DFT results

Task: estimate the DFT (PBEsol) result for AlNbO4 (space group Cmmm) (+3% uniaxial strain along [100]).
Answer: calculated VBM–CBM gap 1.3 eV

Q: What does r2SCAN meta-GGA give for cubic zinc peroxide (space group Pa$\bar{3}$, cubic)?
A: The total (electronic + ionic) dielectric constant is 10.